With PBEsol, we obtain for TiAuZnGa (space group P-1, no. 2) a θD from elastic constants of 325.5 K. Calculations on CuCdAlS3 (space group Cm, no. 8) with PBEsol yield a θD from elastic constants of 315.9 K. With MACE-MPA-0 (machine-learned potential), we obtain for CdSbAsO5 (space group P-1, no. 2) a θD from elastic constants of 285.9 K. Calculations on Nb2VC2 (space group P4/mbm, no. 127) with r2SCAN yield a θD from elastic constants of 667.8 K.